At the DFT-HSE06 level, a Na_Mg center in rocksaline MoMgN₂ (substitution level 1/8) shows a calculated widest gap near the Fermi level of 0.777 eV and a calculated gap between filled and empty levels of 0.000 eV.
At the DFT (LDA) level, the (101) MgCa₄ surface [No. 87] (11.1 Å slab) (remark: doubtful: it includes the strain energy of another functional's geometry) shows a surface energy of 0.66 J/m2.
At the DFT (LDA) level, TlNaO₂ [No. 141] shows a calculated band gap of 0.79 eV.
According to DFT-PBEsol, the (010) Ag₂SiTe₃ surface [No. 9] (6.6 Å slab) (remark: doubtful: the gap is so narrow that the bands may be crossed or inverted) has a calculated smallest direct gap of 0.302 eV.
According to mTASK, a sheet of Sb4S2SeTe3 [Cm] (1 layer) has a hole mass (harmonic mean over directions) of 0.590 m_e.
At the PET-OMAD-S (machine-learned potential) level, ordered SrMo₁.₅W₀.₅S₆ [No. 5] shows a formation energy of -0.86 eV/atom.
At the DFT-HSE06 level, a Ge_Nb center in orthorhombic perovskite NbKO₃ (substitution level 1/8) (remark: doubtful: the run may have ended in a false, metastable or unconverged electronic or spin state) shows a calculated widest gap near the Fermi level of 2.958 eV and a calculated gap between filled and empty levels of 0.000 eV.
At the DFT-PBEsol level, VTaO₅ [No. 85] shows a lattice constant a of 6.801 Å and a lattice constant c of 3.973 Å.
According to r2SCAN+SOC, BiCu₂Sc₂ [No. 127] has a density of states within about 0.4 eV of the Fermi level of 0.502 states/eV per atom.
At the DFT-PBEsol level, the (11-20) surface of RbMnVBr6 [P312] (13.3 Å film) shows a surface energy of 0.14 J/m2.
According to SCAN+rVV10, a Sn_Ga center (site 2 of 4) in AlGa₄InP₆ [No. 25] (substitution level 1/8) (remark: doubtful: it includes the strain energy of another functional's geometry) has a substitution energy of 2.02 eV.
According to r2SCAN+rVV10, Co substituting for Pd in PtPd3In4 [R3] (1 in 12) (remark: doubtful: it includes the strain energy of another functional's geometry) has a substitution energy of 1.65 eV.
At the DFT-HSE06 level, the (112̄0) PtCs₂F₆ surface [No. 164] (6.2 Å slab) shows a calculated smallest direct gap of 4.907 eV.
According to PBEsol+DMFT, Al₄CuNiCo₂ [No. 99] has a largest lasting moment of a d shell in the paramagnet of 0.217 μB and a largest instantaneous moment of a d shell of 1.331 μB.
According to HISS, the (010) TaTe₂Br₂ surface [No. 12] (12.5 Å slab) (remark: doubtful: it includes the strain energy of another functional's geometry) has a surface energy of -0.04 J/m2.
At the optB86b-vdW level, a neutral Cuᵢ center in TaHf₄Se₁₀ [No. 12] (30-atom supercell, referenced to the pure elements) (remark: doubtful: it includes the strain energy of another functional's geometry) shows a formation energy of 0.51 eV.
At the GAM level, ordered Ti₂TaMo₀.₅W₀.₅Al₈ [No. 6] (remark: doubtful: the cells may differ in a second way, such as a distortion that only some of them made, so their differences needn't come from the stated change) shows a density of states within about 0.4 eV of the Fermi level of 0.549 states/eV per atom and an energy of mixing from Ti2TaMoAl8 and Ti2TaWAl8 in the Amm2 structure of -1.114 meV/atom.
At the DFT-PBEsol level, an Au_Mg center in Zn₄HgMgTe₆ [No. 156] (substitution level 1/4) (remark: doubtful) shows a net spin moment of the cell of 0.488 μB and a largest spin moment on one atom of 0.058 μB.
According to PET-OMAD-S (machine-learned potential), a neutral Ga vacancy (site 2 of 4) in Ga4N3As [Pm] (32-atom cell, from the pure elements) (remark: doubtful: the cell isn't fully relaxed) has a formation energy of 2.32 eV.
At the DFT-PBEsol level, NbVO5 [Pnma] shows a formation energy of -2.57 eV/atom.
At the DFT-HSE06 level, L12 Rh₃Ti shows a calculated band gap of 0.00 eV. As measured, it has a band gap of 0 eV (a metal, no gap).
According to DFT-r2SCAN, Sc7Co2Se2 [Imm2] has a density of states within about 0.4 eV of the Fermi level of 0.770 states/eV per atom.
According to DFT-r2SCAN, substitutional vanadium on the tungsten site in WN₂ [No. 227] (doped with 6.25% vanadium) has a lattice constant a of 8.487 Å, a mean distance from the doped site to its 4 nearest neighbours of 1.793 Å and a change in volume per atom of -0.582 %.
According to MS-B86bl, the (101) Nb₂ZrN surface [No. 129] (9.4 Å slab) (remark: doubtful: it includes the strain energy of another functional's geometry) has a surface energy of 2.40 J/m2.
At the DFT-HSE06 level, V substituting for Mo (next to 8 Mo and 4 Ni) in Mo6PtNi [P4/mmm] (1 in 24) shows a substitution energy of -0.08 eV.
According to DFT-r2SCAN, a neutral v_W center (site 2 of 4) in W₄VTiN₆ [No. 6] (supercell size: 24 atoms) has a density of states within about 0.4 eV of the Fermi level of 0.171 states/eV per atom.
At the PET-OMAD-S (machine-learned potential) level, As substituting for Sn (site 2 of 4) in Si6CSn4Ge [P1] (1 in 12) shows a substitution energy of 0.17 eV.
At the DFT-PBEsol level, ScGeTaO₆ [No. 102] shows a mean electron effective mass of 1.03 m_e.
According to DFT (LDA), a free-standing 2D crystal of MnCaCl₆ [No. 5] (1L) has a net magnetic moment of 0.38 μB/atom.
According to DFT-r2SCAN, an As_Se center (site 3 of 3) in ordered CdSe₀.₇₅Te₀.₂₅ [No. 6] (substitution level 1/12) has a substitution energy of 2.17 eV.
According to DFT-PBEsol, Cs4Rb4ZnHgBi4 [C2/m] has a transverse speed of sound in a polycrystal of 0.918 km/s and an elastic Debye temperature of 82.24 K.
At the DFT-HSE06 level, the (110) surface of Pd2Au2Ag3 [C2/m] (3.7 Å film) shows a work function of 4.44 eV.